Compound  Symmetry  System  Method  Remark  Result
Ba4SbAsH2  Imma  -  HSE  -  mean atomic volume 30 Å^3/atom
MnIr4  I4/m  (001) surface plane, 3.8 Å thick  HSE  not the ground state; doubtful  WF 5.1 eV
zinc-blende BePo  -  neutral H interstitial, supercell size: 32 atoms, chemical potential limit: Be-rich  GGA-PBEsol  -  defect formation enthalpy ΔHf 2.2 eV
RhTeBr  P2_1/m  2D sheet, N = 4 layers  LDA  -  calculated E_gap 0.3 eV
kaliochalcite (KH3Cu2S2O10)  -  Li at the Cu position, 1 out of 4  WC  doubtful: it includes the strain energy of another functional's geometry  substitutional energy -2.7 eV
B4PN3  Imm2  -  LDA  doubtful: the cell and its end members may not have kept one structure  ΔE_mix vs. Fmm2 BN and Fmm2 BP 295.5 meV per atom
Ta3Nb5As3P5  P1  Bi at the P position (next to 6 Nb), 1 out of 10  SG4  doubtful: it includes the strain energy of another functional's geometry  substitutional energy 3.8 eV
Ti5Ta2Nb  Fmm2  neutral Ta-on-Nb antisite, 32-atom cell  GGA-PBEsol  -  density of electronic states g(E) within roughly 0.4 eV on either side of the Fermi level 1.415 states/eV per atom